Computed values

HSE06 gives BaWNF5 (P21) a cell volume per atom of 16.9 Å³/atom.